amorphous SiO2 with 4.1 OH per nm², etch step (*O)3SiF + H2(g) → (*O)2SiHF + *OH (H2 breaking the Si-O back bond), at the Si that starts bonded to F at 1.58, O at 1.60, O at 1.61 and O at 1.63 Å, whose 1.63 Å bond breaks, 1.45 nm² cell by HSE06-D3(BJ)//r²SCAN+rVV10 (remark: not checked against measurements; one patch of a glass that a learned potential made; one site of one small amorphous model; the reference surface relaxed to a lower form; the surface is metastable, as it has a lower form) => adsorption energy before reaction (negative if bound) -0.08 eV, reaction energy (from the separated reactants to the product) 0.03 eV
As substituting for one Al atom in the first layer of the Al(111) surface by RPBE on rescaled rev-vdW-DF2 geometries (remark: the same calculation in rev-vdW-DF2 missed its lab check on pure metals) => substitution energy (As taken from gaseous AsH3 minus 3/2 H2, Al returned to solid Al) -0.37 eV, segregation energy (from the like site 4.7 Å deep, negative if this site is favored) -0.52 eV
O interstitial in amorphous InGaZnO<sub>4</sub> (cooling rate 3 K/ps), at a site where it rests at charge 0 as a peroxide ion, with O bonded to Ga at 1.89 Å, Zn at 2.01 Å, Ga at 2.27 Å, and O bonded to Ga at 1.96 Å, Zn at 2.26 Å by HISS (remark: a learned potential made the glass; not checked against measurements, and a related check on crystals missed; a single hole may be bound too weakly; one site in one model) => effective correlation energy U 0.25 eV
SiH<sub>4</sub> on fluorinated rutile TiO<sub>2</sub>(110) (5.2 terminal F and 5.2 bridging F per nm²), coverage 0.87 per nm², intact by ωB97M-V//r²SCAN+rVV10 (remark: not checked against measurements; depends on the slab's thickness; the surface is metastable, as it has a lower form; at best metastable, as a reacted form is lower in r2SCAN+rVV10) => adsorption energy (negative if bound) -0.20 eV
amorphous In-Zn-O with In:Zn = 1:1, Zn atom (bonded to 5 O at 1.93 to 2.24 Å), defect-free, quenched sample 3 by r2SCAN (remark: such values missed their lab check; a learned potential made the glass) => quadrupole coupling C_Q of ⁶⁷Zn -15.7 MHz, field-gradient asymmetry η 0.81
Ru(0001) (clean surface), dicarbonyl(cyclopentadienyl)cobalt adsorbed on a full inhibitor layer of acetylacetone (enol) (bound by Hacac → C5H7O2* + ½ H2; 2.5 per nm²), less one molecule per cell,, 1.57 nm² cell, gas at 10 Pa by transition-state theory on rev-vdW-DF2//r²SCAN+rVV10 (remark: not checked against measurements; with estimated vibrations) => log10 of the equilibrium fractional coverage by the intact molecule, ignoring reactions (250 °C) -7.4
gaseous Mo(NH2)2⁻, quartet, anion of: diamidomolybdenum by ωB97X-D3(BJ) => Hirshfeld charge on the Mo atom -0.27 e, Hirshfeld charge on each amido ligand -0.37 e, Hirshfeld spin population on the Mo atom 2.92, Hirshfeld spin population on each amido ligand 0.04
vacant Al site on the (110) surface of tetragonal D0_22 Al<sub>3</sub>Nb with Al termination, ideal cut, lowest-energy termination by RPBE (remark: the same calculation in r2SCAN missed its lab check on pure metals' adatoms) => migration barrier (along [-110]) 0.69 eV, activation energy of diffusion, formation plus migration (along [-110], stoichiometric crystal at 300 °C) 1.96 eV, migration barrier (across [-110]) 1.03 eV, activation energy of diffusion, formation plus migration (across [-110], stoichiometric crystal at 300 °C) 2.30 eV
wurtzite AlN with 4.17% La on the cation sublattice, stress-free, one quasi-random Al46La2N48 cell, uniform polarization reversal through the layered hexagonal structure by PBEsol (remark: not checked against measurements) => switching barrier 224.5 meV per formula unit, energy of the reversed state relative to the start, with the dopants left in place 0.0 meV per formula unit, spontaneous polarization (half the charge switched along c) 130.5 μC/cm²
amorphous In-Ga-Zn oxide (In:Ga:Zn = 3:2:1), Ga atom (bonded to 4 O at 1.81 to 1.90 Å), defect-free, quenched sample 2 by r2SCAN (remark: such values missed their lab check; a learned potential made the glass) => quadrupole coupling C_Q of ⁷¹Ga 17.6 MHz, field-gradient asymmetry η 0.63
SiN:H (amorphous, H content 20 at.%, model Si<sub>44</sub>N<sub>62</sub>H<sub>26</sub>), reaction Si-N + H2O → Si-OH + H-N of one molecule with one Si-N bond, at one 1.71 Å bond picked as typical, with the attacked Si bonded to 4 N, and the leaving N to 3 Si at angles of 111° and 131° to the bond by r²SCAN+rVV10 (remark: this method missed its lab check on reaction energies; the glass is a bond-switching model; other bonds change too; the attacked bond doesn't fully break) => reaction energy (from the free gas and the empty glass, negative if favourable) 1.02 eV
a-HfO<sub>2</sub> (6.7 OH/nm²), reaction Hf(NMe2)4 → HfC8H24N4(H)* (in which the surface's O-H bond parts, with what it took from the surface in brackets; Hf(NMe2)4 = tetrakis(dimethylamido)hafnium) at a full inhibitor layer of ethanol (bound by EtOH + OH* → C2H5O* + H2O; 5.9 per nm²), less one molecule per cell,, 1.19 nm² cell, gas at 10 Pa by transition-state theory on rev-vdW-DF2//r²SCAN+rVV10 (remark: not checked against measurements; one patch of a glass that a learned potential made; with estimated vibrations) => log10 of the rate constant of the reaction from the adsorbed state in s⁻¹ (250 °C) 3.1
wurtzite aluminum nitride (P6<sub>3</sub>mc, hexagonal), aluminum monovacancy, charge -2, spin 1/2, about Cs symmetry, nucleus: N with 3 Al at 1.79 to 1.80 Å, 3.48 Å from the atom with the most spin, mean of 2 alike by HSE06 => principal ¹⁴N hyperfine value (smallest in size) 0.60 MHz, principal ¹⁴N hyperfine value (middle in size) 0.62 MHz, principal ¹⁴N hyperfine value (largest in size) 5.54 MHz, core-polarization part of the isotropic ¹⁴N hyperfine coupling -1.53 MHz
amorphous In-Ga-Zn-O (In:Ga:Zn = 1:3:6), O atom (neighbours Ga at 1.88 Å (which has 3 O), Zn at 2.04 Å (4 O), Zn at 2.10 Å (4 O), Zn at 2.16 Å (5 O); 3.1 Å from the defect) at an O vacancy (charge +1; the missing O was bonded to 1 Ga and 2 Zn; nearest metals Zn at 1.7 Å, Ga at 1.7 Å, Zn at 2.3 Å, Zn at 2.6 Å and Ga at 3.3 Å) by LAK on r²SCAN geometries (remark: a learned potential made the glass; this form is never the stable one in HSE06) => net s spin on the atom (in its PAW sphere) 0.004 electrons, net p spin on the atom (in its PAW sphere) 0.068 electrons
gas-phase dissociation AlH(nPr) → AlH + nPr by ωB97M-V//ωB97X-D3(BJ) (remark: not checked against measurements) => bond dissociation energy at 0 K 1.62 eV
gaseous GaCl2(OMe)⁺, doublet, cation of: dichloro(methoxo)gallium by ωB97X-D3(BJ) => zero-point energy 1.125 eV, lowest harmonic wavenumber 16 cm-1, highest harmonic wavenumber 3173 cm-1